* interstitial O near the interface of amorphous HfO2 on amorphous InGa3Zn2O8, 1.0 Å into the amorphous InGa3Zn2O8 from interface 2, bonded to 1 Hf + 1 In + 2 O at charge +2, bonded to 2 Hf + 1 In at charge -2: HSE06 (remark: one site in one model; a metastable level; the defect moves or rebonds away from this site; not converged with the cell's size; this method missed its lab check) E_t − E_v (-1/-2), a-InGa3Zn2O8 1.48 eV, (-1/-2) charge transition level below the CBM of amorphous InGa3Zn2O8 1.38 eV, E_t − E_v (-1/-2), a-HfO2 1.39 eV, (-1/-2) charge transition level below the CBM of amorphous HfO2 4.17 eV